formula	symmetry	system	functional	remark	result
RuSi	Pm-3m	Rh migration by the vacancy mechanism, on Ru's site, paired with a vacancy of Ru	r²SCAN	-	Bader charge of Rh (in the lowest state) -0.96 e; magnetic moment of Rh (in the lowest state) 0 μB; relaxation volume (in the lowest state) -4.7 Å³; shortest Rh-Si distance (in the lowest state) 2.51 Å; shortest Rh-Ru distance (in the lowest state) 2.89 Å
HfZrO4 (HZO)	Pc	F incorporated on the O sublattice, 1Hf+2Zr-coordinated O site (mean 2.11 Å), net spin polarization 1 μB in the 0 charge state and 0 μB in the -1 charge state	HSE06	a lower electronic state was found; such values missed their lab check	relaxation energy (charge 0, from the geometry of charge -1) 1.29 eV; Huang Rhys factor (charge 0, from the geometry of charge -1) 46; effective phonon energy (charge 0, along the 0/-1 configuration coordinate) 23 meV; relaxation energy (charge -1, from the geometry of charge 0) 0.76 eV; Huang Rhys factor (charge -1, from the geometry of charge 0) 23; effective phonon energy (charge -1, along the 0/-1 configuration coordinate) 25 meV
adsorbed niobium cluster of 6 atoms on single-layer MoSe2	-	most stable structure located, not reacted with the substrate	rev-vdW-DF2	the same calculation in r2SCAN+rVV10 missed its lab check; rests on an intact structure that is metastable against reacting with the surface	energy to split into adsorbed clusters of 4 and 2 atoms 4.73 eV
amorphous In-Ga-Zn-O (In:Ga:Zn = 10:1:1)	-	In atom (bonded to 5 O; to 6 O without the defect; 2.83 Å from the defect) at an O vacancy holding one H (charge +1; as H on metal; the missing O was bonded to 3 In and 1 Ga; nearest metals Ga at 1.9 Å, In at 2.3 Å, In at 2.5 Å, In at 2.8 Å and In at 3.5 Å)	LAK on r2SCAN geometries	such values missed their lab check, which had only other elements; a learned potential made the glass	quadrupole coupling C_Q of ¹¹⁵In 259 MHz
amorphous Ga-Zn oxide (Ga:Zn = 1:1)	-	O atom (bonded to 3 Ga; 2.53 Å from the defect) at interstitial H (charge -1; as H on metal; nearest metals Zn at 1.7 Å, Ga at 1.8 Å, Zn at 3.1 Å, Zn at 3.2 Å and Ga at 3.2 Å)	r²SCAN	such values missed their lab check; a learned potential made the glass; usually not the lowest form at this charge	quadrupole coupling C_Q of ¹⁷O 5.98 MHz; field-gradient asymmetry η 0.51
amorphous Ga-Zn oxide (Ga:Zn = 1:2)	-	Zn atom (bonded to 4 O at 1.93 to 2.07 Å), defect-free, quenched sample 7	r²SCAN	such values missed their lab check; a learned potential made the glass	quadrupole coupling C_Q of ⁶⁷Zn 15.4 MHz; field-gradient asymmetry η 0.66
cubic Nb3Al (triniobium aluminide)	Pm-3n	unsupported 1.09-nm-thick nanosheet with (111) faces, made, 15 atomic planes thick, aluminum outermost on each side	r²SCAN	not checked against measurements	excess energy over the bulk crystal (0 K, surplus atoms referred to Al metal) 0.389 eV/atom; excess energy per nominal surface area (0 K, surplus atoms referred to Al metal) 1.92 J/m²
Al,Y-codoped polar orthorhombic (Pca2_1) HfO2 with Al on 3.12% and Y on 3.12% of the cation sites and compensating vacancies on 1.56% of the O sites	-	unstressed, one Hf30AlYO63 SQS, uniform polarization inversion, SA-type oxygen displacement across the cation planes, Pbcm structure on the path	r2SCAN+rVV10	-	volume per cation site (at the transition state) 32.51 Å³; computed band gap (at the transition state) 4.1 eV
HfO2(-111) (monoclinic, hydroxylated, 2.3 terminal OH nm⁻² + 2.3 bridging OH nm⁻²)	-	N atom (in C8H19N2OW; bonded to C and W, and to Hf of the surface) of the adsorbed product of the step O-W(NtBu)2(NMe2)* + H2O → O-W(NtBu)2(OH)* + HNMe2 (earlier: W(NtBu)2(NMe2)2 binds at O-H and loses NMe2 as HNMe2), surface coverage 0.76 nm⁻²	HSE06 ΔSCF on r2SCAN+rVV10 geometries	its lab check passed, but had no case like this; the product may have lower forms	core-level N 1s binding energy (from the vacuum level of the adsorbate-free surface, calibrated to one measured line) 402.37 eV
amorphous In-Ga-Zn-O (In:Ga:Zn = 3:2:1)	-	Zn atom (neighbours O at 1.98, 1.98 and 1.99 Å; H at 1.67 Å; nearest metal Zn at 3.15 Å; 1.67 Å from the defect) at an O vacancy with one H 2.4 Å away (charge -1; as H on metal; the missing O was bonded to 1 In, 1 Ga and 2 Zn; the metals nearest to the vacant site are In at 1.7 Å, In at 1.9 Å, Ga at 2.5 Å, In at 2.5 Å and In at 3.4 Å)	r²SCAN	such values missed their lab check; a learned potential made the glass; it may ionize in a larger cell; metals trap two of the electrons, and in HSE06 such forms are almost never as stable as charge +1	quadrupole coupling C_Q of ⁶⁷Zn -12.9 MHz; field-gradient asymmetry η 0.25
amorphous In-Ga oxide (In:Ga = 1:2)	-	O atom (bonded to 1 In and 2 Ga at 1.82 to 2.14 Å), defect-free, quenched sample 6	HSE06 on r2SCAN geometries	such values missed their lab check; a learned potential made the glass	quadrupole coupling C_Q of ¹⁷O 4.52 MHz
N_O with added H near the a-Al2O3/a-InGaZnO4 interface	-	d_int = 0.2 Å (in a-InGaZnO4, from interface #1)	HSE06	one site in one model; the passivant doesn't stay bonded at the defect; its depth differs with its charge; this method missed its lab check	isotropic N-14 hyperfine coupling of the atom with the most spin (charge state +5) 44.5 MHz